DFT results

tetragonal Bi2NiRuTi2 in I-42d by DFT (r2SCAN) → average electron effective mass 0.93 m0
wolframite-type magnesium wolframate, +1% biaxial strain in the (001) plane, other dimensions held by r²SCAN+rVV10 → average electron effective mass 2.21 m0
alpha-cristobalite germanium oxide, +1.6% biaxial strain in the (100) plane by AK13 → average electron effective mass 0.67 m0
triclinic C10H12O8 in P-1, at 2 GPa by rVV10 (remark: doubtful) → average electron effective mass 4.54 m0
triclinic C4H5N3O2 in P1, at 2 GPa by vdW-DF-cx (remark: doubtful) → average electron effective mass 2.98 m0
CH3F in P21/c by r²SCAN+D3(BJ) → average electron effective mass 1.04 m0
triclinic C12H18Cd2Cl4N6S2 in P-1 by r²SCAN+D3(BJ) → average electron effective mass 2.64 m0
C6H5N3OSe in P21, at 6 GPa by rVV10 → average electron effective mass 3.41 m0
α-trizinc diphosphide by DFT (r2SCAN) → average electron effective mass 0.18 m0
KIF6 in R-3m by DFT (LDA) (remark: doubtful) → average electron effective mass 2.27 m0
triclinic Ga2Te2ClBr in P-1, P-1 order with 50% unlike pairs by r²SCAN+D4 → average electron effective mass 0.35 m0
Cs2CaZn2S4 in C2/m by r²SCAN+D3(BJ)-ATM (remark: doubtful) → average electron effective mass 0.32 m0
rhombohedral AlAg2NaCl6 in R3 by AM05 → average electron effective mass 0.35 m0
orthorhombic Pb3O4 (lead tetroxide) in Pbam by DFT (LDA) → average electron effective mass 0.47 m0
orthorhombic C2N2Te3 in Pnma, +3.6% biaxial strain in the (100) plane by mTASK → average electron effective mass 0.70 m0
monoclinic CdAg2SiS3Te in Cm, +1.6% biaxial strain in the (001) plane by HLE17 → average electron effective mass 0.23 m0
rhombohedral Sr2TeBr2 in R-3m by vdW-DF-cx → average electron effective mass 0.51 m0
C2H6Cd in P21/c, +6.75% shear strain between [010] and [100] by HSE06+D3 → average electron effective mass 0.92 m0
CaSnTeO6 in P312, +3% uniaxial strain along [1-100], other dimensions held by SG4 → average electron effective mass 0.41 m0
Ba2SbAsO6 in Cm by DFT (PBEsol) → average electron effective mass 0.27 m0
monoclinic NaSeO2F in P21/m by DFT (r2SCAN) → average electron effective mass 1.68 m0
BaSrTl2I6 in R3 by SCAN → average electron effective mass 1.09 m0
titanite-type CaGe2O5 in C2/c, +2.4% biaxial strain in the (100) plane, other dimensions held by DFT (r2SCAN) → average electron effective mass 0.33 m0
monoclinic Hf3Y4Si3O18 in Cm by vdW-DF3-opt1 (remark: doubtful) → average electron effective mass 1.50 m0
tetragonal SnCs2Cl2At2 in I4/mmm, at 2 GPa by SCAN → average electron effective mass 0.25 m0
Al4BP5 in R3m by DFT (LDA) → average electron effective mass 0.35 m0
monoclinic SrGe2Br6 in C2/m by hybrid DFT (HSE06) → average electron effective mass 0.60 m0
Cd5HgS3Te3 in Cm, -0.8% biaxial strain in the (001) plane by DFT (r2SCAN) → average electron effective mass 0.09 m0
tetragonal Sn2LaKO6 in I-42m, +1% biaxial strain in the (001) plane by DFT (PBEsol) → average electron effective mass 0.32 m0
tetragonal Bi2Ba5O2 in P4/mmm by MS-B86bl → average electron effective mass 0.18 m0
3C-SiC in F-43m, +2% biaxial strain in the (111) plane by GFN1-xTB (tight binding) → average electron effective mass 0.44 m0 [experimental value: unstrained SiC (zincblende, F-43m): electron mass = 0.31 m_e]
cubic CsH (caesium hydride) in Pm-3m, +2% biaxial strain in the (111) plane by vdW-DF-C09 (remark: doubtful) → average electron effective mass 0.37 m0